First-principles data

At the HSE06 level, Ag2CdSiO4 in I-4 shows a theoretical electronic band gap of 1.24 eV.

At the r2SCAN level, TiFeGe2 in P4/nmm shows a theoretical electronic band gap of 0.00 eV.

At the HSE06 level, VCaNa2Cl6 in R3 shows a theoretical electronic band gap of 4.41 eV.

According to r2SCAN, Nb3BAs in Cmcm has a theoretical electronic band gap of 0.00 eV.

According to HSE06, K3Rb2S3 in I4/m has a theoretical electronic band gap of 2.69 eV.

At the r2SCAN level, Ir6HfSi4 in P-6m2 shows a theoretical electronic band gap of 0.00 eV.

According to HSE06, FeAgTlCl5 in C2/c has a theoretical electronic band gap of 1.93 eV.

According to HSE06, ScHgKF6 in P-31c has a theoretical electronic band gap of 5.40 eV.

At the HSE06 level, Bi4Ga2Ba3 in C2/c shows a theoretical electronic band gap of 0.39 eV.

At the HSE06 level, Bi2RhLa in C2/c shows a theoretical electronic band gap of 0.00 eV.

According to r2SCAN, Ce2OS2 in Pnma has a theoretical electronic band gap of 0.29 eV.

At the HSE06 level, ReHo2O5 in I4/m (remark: 4f levels left out) shows a theoretical electronic band gap of 1.96 eV.

At the HSE06 level, CrP4O12 in C2/c shows a theoretical electronic band gap of 0.74 eV.

According to HSE06, IrNiKCl6 in P312 has a theoretical electronic band gap of 3.58 eV.

According to HSE06, Sr9Ge3N2 in P-3m1 has a theoretical electronic band gap of 0.00 eV.

At the HSE06 level, HfAg6F12 in R-3 shows a theoretical electronic band gap of 0.00 eV.